MS2 gives Mo<sub>2</sub>IrSi<sub>3</sub> (#123) (remark: doubtful: it includes the strain energy of another functional's geometry) a formation energy from the elements of -0.14 eV/atom. SevenNet-0 (machine-learned potential) predicts that Sr3CaTe4 (Cmmm) has a largest normal-mode wavenumber at the simulation cell's Brillouin-zone center of 145.4 cm^-1. PET-OMat-S (machine-learned potential) predicts that Sc2InAl3As6 (Pm) has a lowest Γ-point phonon frequency excluding acoustic modes (imaginary reported as negative) of 30.84 cm^-1. r2SCAN gives Ag<sub>2</sub>ThAu<sub>2</sub>Se<sub>4</sub> (#12) a volumetric mass density of 9.321 g/cm³, an average nearest-neighbour interatomic distance of 2.731 Å, an a-axis lattice constant of 14.46 Å, a unit cell dimension b of 4.205 Å, a lattice constant c of 7.830 Å and an angle between the a and c axes of the conventional cell of 119.9 deg. HSE06 gives Ga2Al2As3Sb (C2) (-3% biaxial strain in the (001) plane, other dimensions held) a calculated E<sub>g</sub> (direct) of 1.542 eV, a strain energy E<sub>s</sub> of 24.00 meV per atom and a mean in-plane stress (negative in compression) of -5.589 GPa. r2SCAN gives Al4PAs2Sb (Pmm2) an average volume per atom of 23.7 Å³ per atom. PBEsol gives LaInF<sub>6</sub> (#225) (under biaxial strain of +2% in the (001) plane) a static ε<sub>r</sub> of 6.5. TPSS gives Hf2WSb (P4/mmm) a formation energy from the elements of -0.22 eV/atom. PBEsol predicts that LiTaOsPb (#216) has an average electron effective mass of 0.47 mₑ. HSE06 gives Cd<sub>2</sub>LaS<sub>3</sub> (#164) a calculated band gap of 0.00 eV. DD-r2SCANH gives Ag<sub>3</sub>Al<sub>2</sub>GaS<sub>6</sub> (#157) a calculated band gap of 2.71 eV. r2SCAN+D3(BJ) gives SnPtS<sub>2</sub>Te<sub>2</sub> (#156) a mean density of states in a window of roughly ±0.2 eV centred on E<sub>F</sub> of 0.234 states/eV per atom. HSE06 predicts that In<sub>2</sub>Te<sub>5</sub> (#87) has a calculated band gap of 1.69 eV. HSE06 gives BaAsH (#11) an average distance from the Ba site to its 3 nearest neighbors of 2.897 Å. r2SCAN+rVV10 gives Bi4Sb2S3 (P-3m1) a calculated E<sub>g</sub> (direct) of 0.764 eV. SevenNet-0+D3(BJ) (machine-learned potential) predicts that HfSn<sub>3</sub>S<sub>3</sub>Se<sub>5</sub> (#156) has an elastic stiffness constant C<sub>44</sub> of 6.69 GPa and a polycrystalline Poisson's ratio ν (Hill average) of 0.300.